## Mg2Ge2AsP3 [#5]
DFT-LDA results
energy of mixing from MgGeP2 and MgGeAs2 in the I-42d structure: 1.490 meV/atom